DFT results

## Pt(OH)–amidinate bond cleavage in gaseous Pt(OH)(Me-amd), releasing Me-amd, Me-amd: N,N'-dimethylacetamidinato
ωB97M-V//ωB97X-D3(BJ) results
remark: not checked against measurements
BDE at 0 K: 3.78 eV

## gas-phase dissociation Sn(MeCp)2 → Sn(MeCp) + MeCp
PBE0-D3(BJ)//ωB97X-D3(BJ) results
remark: not checked against measurements
BDE at 0 K: 2.63 eV